Formula  Space group  System  Theory  Remark  Result  measured
Al1 Bi1 Te1 Zn1  R3m  -  LC-ωPBE  -  calculated band gap 5.1 eV  -
ordered Ga₀.₅Al₀.₅N  Pmmn  under 2 GPa  LDA  -  atomic volume 9 A^3/atom  -
H1 La1 S2  P2₁/m  -  GGA-PBEsol  -  ΔH_f -1.5 eV/atom  -
Mg2 Sc1 Zn6  P6/mmm  keeping the Mg₂TiZn₆ lattice  HSE06  -  calculated band gap 0.0 eV  -
Sn4CGe3  P-4m2  -  r²SCAN  -  electronic density of states near the Fermi level (within about 0.2 eV) 0.099 states/eV per atom  -
In2 S3 Sb2 Se3  R3m  -  PET-OMAD-S+D3(BJ) (machine-learned potential)  -  atomic volume 23 A^3/atom  -
At2 H4 K1 Li5  C222  -  optB88-vdW  -  calculated band gap 3.4 eV  -
Ca2 Cd3 Mg1 Sb4  Cm  -  GGA-PBEsol  -  bulk modulus B_0 45 GPa  -
Ba1 H1 Li1 S1  P4/nmm  -  MACE-MPA-0 (machine-learned potential)  -  bulk modulus B_0 31 GPa  -
iridium dinitride  P2₁/c  +1.5% uniaxial deformation along [100]  GGA-PBEsol  -  wavenumber of the lowest-lying optical phonon at the Brillouin zone centre (negative if imaginary) 174.1 cm-1  -
Ga3 In1 P3 Sb1  R3m  -  GGA-PBEsol  without LO-TO splitting  highest Γ-point phonon frequency 358 cm-1  -
Ag2 Cd1 Se2 Te2 Ti1  Fmm2  -  PET-OMAD-S (machine-learned potential)  -  atomic volume 28 A^3/atom  -
FeCoNi2  P4/mmm  -  SCAN  -  calculated band gap 0.0 eV  -
Hg5 Se2 Te4 Zn1  P3m1  -  MACE-MPA-0 (machine-learned potential)  -  atomic volume 34 A^3/atom  -
Mg1 Pb2 S1 Se2  Imm2  -  M11  -  calculated lowest direct bandgap 5.942 eV  -
Mo5 Ta3  Fmmm  -  GGA-PBEsol  -  atomic volume 16 A^3/atom  -
Ba1 Ca1 Li2 Sb2  P3̄m1  -  GGA-PBEsol  -  wavenumber of the lowest-lying optical phonon at the Brillouin zone centre (negative if imaginary) 71.75 cm-1  -
Hg1 Zr5  P4/mmm  -  MACE-MPA-0 (machine-learned potential)  -  wavenumber of the lowest-lying optical phonon at the Brillouin zone centre (negative if imaginary) 53.00 cm-1  -
Fe2 V1  Immm  -  MACE-MPA-0 (machine-learned potential)  without LO-TO splitting  highest Γ-point phonon frequency 220 cm-1  -
As1 Bi1 In2  I4̄2d  -  GGA-PBEsol  -  wavenumber of the lowest-lying optical phonon at the Brillouin zone centre (negative if imaginary) 28.81 cm-1  -
wurtzite indium(III) nitride  P6₃mc  +3% [11̄00] uniaxial strain, lateral dimensions fixed  HSE06  -  calculated lowest direct bandgap 0.537 eV  unstrained InN (P63mc): band gap = 0.7 eV (approximate)
wurtzite GeC  P63mc  -  GGA-PBEsol  -  atomic volume 12 A^3/atom  -
Na2CdTiO4  I-4  -  DD-r²SCANH  -  calculated band gap 5.9 eV  -
Fe7 Ni1  R3̄m  -  PBEsol+SOC  -  magnetic moment 2.3 μB/atom  -